Computed values

Crystal, Symmetry, Case, Functional, Total energy per atom referenced to zero strain [meV/atom], Mean in-plane normal stress in the tension-positive convention [GPa]
HgZnSeTe, P3m1, -1.5% biaxial strain in the (11-20) plane, Stillinger-Weber (force field), 3.419, -1.302